Simulation summary

bare Co(0001) versus amorphous SiO2 with 4.1 OH per nm², initial uptake of bis(acetylacetonato)dicarbonylruthenium with no inhibitor, precursor at 10 Pa; transition-state theory on rev-vdW-DF2//r2SCAN+rVV10 (no better than guessing on published processes) (remark: this method missed its lab check on sticking probabilities; first steps on ideal surfaces, not a film's selectivity; one patch of a glass that a learned potential made; the limits are for a further step that takes 1 s or no time; the slab has a lower form; this approach missed its lab check on selectivity; uptake on Co(0001) may be too high; uptake on SiO2 is rough); lower limit of log10 of the uptake-rate ratio Co(0001)/SiO2 at 150 °C 6.8; upper bound for the uptake rate on Co(0001) relative to that on SiO2, as log10, at 150 °C 12.8